Calculated properties

With r2SCAN shifted to the HSE06 gap, we obtain for monoclinic cesium plutonium oxide (Cs2Pu2O7) [C2/m] a long-wavelength index of refraction of 2.05, an electronic part of the relative permittivity (εel) of 4.20, a n at 589 nm of 2.28, a long-wavelength birefringence of 0.112, a birefringence at 589 nm of 0.377 and a direct absorption edge (α = 1 μm⁻¹) of 2.34 eV.
With r2SCAN+rVV10 shifted to the HSE06 gap, we obtain for monoclinic C6H10Cl4CuN8 [P2_1/c] a long-wavelength index of refraction of 1.73, an electronic part of the relative permittivity (εel) of 2.99, a n at 589 nm of 1.76, a long-wavelength birefringence of 0.162, a birefringence at 589 nm of 0.161 and an Abbe value of 28.
With r2SCAN+rVV10 shifted to the HSE06 gap, we obtain for Rb2LiLaCl6 [Fm-3m] a long-wavelength index of refraction of 1.67, an electronic part of the relative permittivity (εel) of 2.78, a n at 589 nm of 1.69, an Abbe value of 44, a direct absorption edge (α = 1 μm⁻¹) of 6.49 eV and a calculated offset of the absorption onset above the band gap of 0.11 eV.
With r2SCAN+rVV10 shifted to the HSE06 gap, we obtain for orthorhombic cesium thallium arsenide (Cs2TlAs) [Amm2] a long-wavelength index of refraction of 3.00, an electronic part of the relative permittivity (εel) of 9.01, a n at 589 nm of 2.93, a long-wavelength birefringence of 0.929, a birefringence at 589 nm of 0.887 and a direct absorption edge (α = 1 μm⁻¹) of 0.70 eV.
Calculations on monoclinic potassium yttrium plutonium selenide (K3Y2PuSe6) [C2/m] with r2SCAN+rVV10 shifted to the HSE06 gap yield a long-wavelength index of refraction of 2.15, an electronic part of the relative permittivity (εel) of 4.60, a n at 589 nm of 2.23, a long-wavelength birefringence of 0.128, a birefringence at 589 nm of 0.162 and a direct absorption edge (α = 1 μm⁻¹) of 3.02 eV.
With r2SCAN+U+rVV10 shifted to the HSE06 gap, we obtain for Fr2NaMoBr6 [Fm-3m] a long-wavelength index of refraction of 1.91, an electronic part of the relative permittivity (εel) of 3.64, a n at 589 nm of 1.97, an Abbe value of 21, a direct absorption edge (α = 1 μm⁻¹) of 3.69 eV and a calculated offset of the absorption onset above the band gap of 0.60 eV.
With r2SCAN+rVV10 shifted to the HSE06 gap, we obtain for rhombohedral rubidium sodium aluminum chloride (RbNaAl2Cl8) [R-3] a long-wavelength index of refraction of 1.63, an electronic part of the relative permittivity (εel) of 2.66, a n at 589 nm of 1.65, a long-wavelength birefringence of 0.005, a birefringence at 589 nm of 0.005 and an Abbe value of 52.
With r2SCAN+rVV10 shifted to the HSE06 gap, we obtain for monoclinic calcium promethium copper selenide (CaPmCuSe3) [P2_1/m] a long-wavelength index of refraction of 2.61, an electronic part of the relative permittivity (εel) of 6.83, a n at 589 nm of 2.87, a long-wavelength birefringence of 0.078, a birefringence at 589 nm of 0.120 and a direct absorption edge (α = 1 μm⁻¹) of 2.03 eV.
With r2SCAN shifted to the HSE06 gap, we obtain for rhombohedral K3PO3S [R3c] a long-wavelength index of refraction of 1.64, an electronic part of the relative permittivity (εel) of 2.68, a n at 589 nm of 1.66, a long-wavelength birefringence of 0.067, a birefringence at 589 nm of 0.074 and an Abbe value of 40.
Calculations on monoclinic lanthanum bismuth manganese oxide (LaBi3Mn8O20) [Pm] with r2SCAN+U shifted to the HSE06 gap yield a long-wavelength index of refraction of 2.45, an electronic part of the relative permittivity (εel) of 6.01, a n at 589 nm of 2.62, a long-wavelength birefringence of 0.157, a birefringence at 589 nm of 0.185 and a direct absorption edge (α = 1 μm⁻¹) of 2.61 eV.
Calculations on rhombohedral potassium thallium nickel bromide (K3Tl3NiBr8) [R-3m] with r2SCAN+U+rVV10 shifted to the HSE06 gap yield a long-wavelength index of refraction of 1.84, an electronic part of the relative permittivity (εel) of 3.37, a n at 589 nm of 1.89, a long-wavelength birefringence of 0.055, a birefringence at 589 nm of 0.064 and an Abbe value of 22.
Calculations on monoclinic Mn3O4F2 [Cm] with r2SCAN+U shifted to the HSE06 gap yield a long-wavelength index of refraction of 2.33, an electronic part of the relative permittivity (εel) of 5.45, a n at 589 nm of 2.69, a long-wavelength birefringence of 0.200, a birefringence at 589 nm of 0.312 and a direct absorption edge (α = 1 μm⁻¹) of 2.33 eV.